DFT results

formula  method  remark  additional surface stress [N/m]
slab of Ge(111) (surface site fractions ⅔ F and ⅓ P, lattice strain −2%)  Ours   (LDA)  counted from the hydrogen-terminated face  1.42
C-polar (111) surface of zinc-blende SiC at +2.5% applied strain with NC at two-thirds of the sites and phosphorus at the rest  Ours   (LDA)  counted from the hydrogen-terminated face  -5.13
(111) diamond face strained by −1% with hydrogen on two thirds of its sites and OH on the rest  Ours   (LDA)  counted from the hydrogen-terminated face  -0.221
Si-face 3C-SiC(111) terminated with 2/3 ML CN and 1/3 ML CH₃ under −2.5% strain  VASP (PBE)  counted from the hydrogen-terminated face  -5.54
(111) face of diamond strained by −1% with two-thirds of its sites occupied by hydrogen and one-third by fluorine  DFT-PBEsol  counted from the hydrogen-terminated face  0.0428
F on the Si face of 3C-SiC(111) at +2.5% strain  Ours   (LDA)  counted from the hydrogen-terminated face  0.267
germanium (111) surface at +0.5% applied strain with CH₃ grafted on two-thirds of the sites and SiH₃ on the rest  DFT-PBEsol  counted from the hydrogen-terminated face  -0.227
slab of Si(111) (surface site fractions ⅔ I and ⅓ H, lattice strain +0.5%)  VASP (PBE)  counted from the hydrogen-terminated face  -0.739